When Ag on the Pt site (Ag_Pt) (next to 11 Fe and 1 Mn) in Fe8MnPt3 (P2/m) (1 in 6) is calculated with MACE-MPA-0 (machine-learned potential) (remark: not the ground state), the substitution energy E_sub is 1.71 eV.